First-principles data

With DD-PBE0 on HSE06 geometries, we obtain for W on Hf's site next to Y on Hf's site in HfZrO4 (Pc) (polar orthorhombic phase, Hf and Zr in alternate (001) planes, charge -1, spin 1, about C1 symmetry, nucleus: Zr with 7 O at 2.05 to 2.24 Å, 3.43 Å from the atom with the most spin) (remark: hardly checked against measurements for such a metal; the isotropic part lacks core polarization) an axial ⁹¹Zr hyperfine coupling b (A∥ = a + 2b) of -0.41 MHz.